First-principles data

| crystal | space group | case | method | remark | result |
|---|---|---|---|---|---|
| monoclinic ZrO₂ | P2₁/c | C–N defect pair (C_O–N_O), charge +2, spin 1/2, on the O site with 3 Zr at a mean 2.09 Å and the O site with 3 Zr at a mean 2.09 Å, about C1 symmetry, nucleus: Zr with 6 O at 2.04 to 2.29 Å and 1 C at 2.41 Å, 2.41 Å from the atom with the most spin | PBEsol on HSE06 geometries | - | spin density integrated over the atom's Voronoi cell 0.059 electrons |
| Si | Fd3̄m | Cr on Si's site at the perfect 60° dislocation, Burgers vector 1/2⟨110⟩, line along ⟨110⟩, glide plane (111), core structure: glide set, with a 5/7 ring and its core atoms paired along the line, one defect per 15.4 Å of line | dielectric-dependent r²SCAN hybrid on r²SCAN geometries | the same calculation in r2SCAN missed its lab check | segregation energy to the dislocation for charge state 0, sign chosen so that positive means attraction 1.24 eV |